Computed values

| Formula | Space group | Theory | Formation energy per atom [eV/atom] | lab value |
|---|---|---|---|---|
| dichromium triselenide (Cr2Se3) | R-3, no. 148 | MACE-MPA-0 (machine-learned potential) | -0.52 | Cr2Se3 (phase not stated): formation enthalpy = -268 kJ/mol, or -0.556 eV/atom (derived from transport rate data, chemical transport rates) |